First-principles data

* tetragonal ordered HfPt$_6$Al$_{0.5}$Ga$_{0.5}$ (space group I4/mmm): rev-vdW-DF2 (remark: doubtful: it includes the strain energy of another functional's geometry) enthalpy of mixing ΔH$_{mix}$ from the P4/mmm end members HfPt$_6$Ga and HfPt$_6$Al 0.669 meV atom⁻¹